| Compound | Space group | Theory | Result |
|---|---|---|---|
| triclinic W₂Ni₅Ir₂ | P-1, #2 | r2SCAN | field gradient Vzz (W) -8.76 ×10²¹ V/m²; field gradient's asymmetry (W) 0.84 |
| Sc3HfCu4 | R-3m | r2SCAN | reflectance (450 nm) 31 %; reflectance (550 nm) 40 %; reflectance (633 nm) 45 %; reflectance (650 nm) 46 % |
| monoclinic Na₃Pr₂TbTe₆ | C2/m, #12 | r2SCAN+rVV10 | electron mass (along a) 0.40 m_e; electron mass (along b) 0.40 m_e; electron mass (normal to the ab plane) 0.57 m_e |
| orthorhombic ScNb₂Ru₅B₂ | Cmmm, #65 | r2SCAN | unscreened plasma energy of free electrons 2.92 eV; least unscreened plasma energy over polarisations 2.27 eV; lowest plasmon 23.40 eV; sunlight absorbed by an opaque piece 46 %; daylight through a 10 nm film 13 %; width of hyperbolic range 0.00 eV |
| monoclinic Ba₂GeS₅ | Cm, #8 | r2SCAN+rVV10 | field gradient Vzz (Ba) 2.55 ×10²¹ V/m²; field gradient's asymmetry (Ba) 0.58; quadrupole coupling size (Ba) 14.5 MHz; highest NQR line (Ba) 7.67 MHz; field gradient Vzz (Ge) 7.47 ×10²¹ V/m²; field gradient's asymmetry (Ge) 0.39 |
| SrCaNi2 | Amm2 | r2SCAN | nearest neighbours (Ni–Ni) 2.25 Å; nearest neighbours (Ca–Ni) 2.84 Å; nearest neighbours (Sr–Ni) 3.02 Å |
| Co2AgZn3 | Cmmm | r2SCAN | site moments (Co) 1.65 μB |
| orthorhombic Ta₆Mo₅Zn | Immm, #71 | r2SCAN | absorption of a small sphere in water (400 to 700 nm) 11 μm²/μm³; absorption of a small sphere in water (700 to 1350 nm) 3.9 μm²/μm³ |
| tetragonal La₂AuGa₁₀ | I4/mmm, #139 | r2SCAN | shear modulus 34.8 GPa; Young's modulus 91.1 GPa; Poisson ratio 0.31; density 7.49 g/cm³; hydrostatic bulk modulus 78.8 GPa; universal anisotropy index 1.5 |
| Y2TiCo2 | Immm | r2SCAN | mean Bader charge (Y) 1.42 e; mean Bader charge (Ti) 0.55 e; mean Bader charge (Co) -1.70 e |
| Rb2YScSe4 | P2/m | r2SCAN+rVV10 shifted to the HSE06 gap | refractive index at long wavelengths 2.32; electronic permittivity 5.40; refractive index at 589 nm 2.50; birefringence at long wavelengths 0.125; birefringence at 589 nm 0.187; onset of direct absorption at 1 per μm 3.21 eV |
| rhombohedral Rb₂Pu₃TiO₁₂ | R-3m, #166 | r2SCAN | calculated least direct gap 0.52 eV; calculated band gap with spin-orbit coupling 0.25 eV |